Simulation summary

amorphous Al2O3 with 7.2 OH per nm², reaction Mo(CO)6 → Mo(CO)5* + CO at a full inhibitor layer of butylamine (bound by BuNH2 + OH* → C4H10N* + H2O; 3.6 per nm²), less one molecule per cell,, 1.11 nm² cell, gas at 10 Pa
functional: transition-state theory on optB88-vdW//r²SCAN+rVV10
remark: not checked against measurements; an unconfirmed saddle; one patch of a glass that a learned potential made; the slab has a lower form; with estimated vibrations
Arrhenius activation energy for reaction from the adsorbed state (250 °C): 1.09 eV
log10 of the first-order rate constant for reaction of the adsorbed species, in s⁻¹, at 250 °C: 1.8
log10 of the back-reaction rate constant in s⁻¹ at 250 °C: 12.5
log10 of the reaction probability per impingement at T = 250 °C: -7.9

bare amorphous InGaZnO4, Si atom (bonded to 2 H and 2 I, and to O of the surface) of intact adsorbed SiH2I2, coverage 0.86 per nm²
functional: HSE06 ΔSCF on r²SCAN+rVV10 geometries
remark: its lab check passed, but had no case like this; one small patch, and a learned potential made the glass; at best metastable, as a reacted form is lower
Si 2p3/2 BE (vs. E_vac of the adsorbate-free surface, one-point calibration to experiment): 108.28 eV

Si2H6 adsorbed on bare Co(0001), coverage 1.19 per nm², intact
functional: r²SCAN+rVV10
remark: partly dissociated, with a bond stretched by over 18%; at best metastable, as a reacted form is lower in r2SCAN+rVV10
work function shift upon adsorption: -0.70 eV
absolute value of the Hirshfeld magnetic moment on the adsorbate: 0.14 μ_B

pair of neutral P and Re atoms in vacuum, lowest-energy electronic solution found, vs. two non-interacting atoms
functional: scalar-relativistic LDA
remark: not checked against measurements; lacks spin-orbit coupling, which matters here
E_int at R = 0.9 Å: 189.6 eV
E_int at R = 1 Å: 116.6 eV
E_int at R = 1.1 Å: 72.23 eV
E_int at R = 1.2 Å: 45.21 eV
E_int at R = 1.3 Å: 27.22 eV
E_int at R = 1.4 Å: 14.81 eV

CHCHO* + O* → CHCO* + OH* step on the (111) surface of Mo
functional: harmonic transition-state theory on rev-vdW-DF2
remark: this method missed its lab check on barriers
log10 of the forward rate constant in s⁻¹ at 200 °C, per site at unit coverages: -0.5
log10 of the forward rate constant in s⁻¹ at 300 °C, per site at unit coverages: 1.8
log10 of the forward rate constant in s⁻¹ at 400 °C, per site at unit coverages: 3.4
common logarithm of the rate constant of the back reaction in s⁻¹ per site, at 300 °C and unit coverages: 2.6

δ-ZnCl2(100), reaction Zn(NMe3)* + 2 Cl* → Zn vacancy + ZnCl2(NMe3)(g) at a top Zn atom (originally bonded to 4 Cl), 1.82 nm² cell
functional: ωB97M-V//r²SCAN+rVV10
remark: not checked against measurements
energy change on desorption of the etch product: 2.38 eV

amorphous oxide of In and Zn in the atomic ratio 1:1, O atom (bonded to 3 In; 2.67 Å from the defect) at an O vacancy (charge +2; the missing O was bonded to 4 In; nearest metals In at 2.1 Å, In at 2.3 Å, In at 2.6 Å, In at 2.7 Å and Zn at 3.0 Å)
functional: LAK on r²SCAN geometries
remark: such values missed their lab check; a learned potential made the glass; includes a lasting rearrangement of the glass
¹⁷O quadrupolar coupling constant C_Q: 4.17 MHz

cation–anion codoped Pca2₁ HfO2 (Ta on 12.5% of cation sites, N on 6.25% of anion sites), fully relaxed Hf28Ta4O60N4 supercell, one special quasi-random structure
functional: HSE06
average low-frequency dielectric constant at constant strain: 22.5
static dielectric constant along the long a axis at fixed strain: 19.8
ε_22^S (static): 23.7
static k value along the polar c axis at fixed strain: 24.1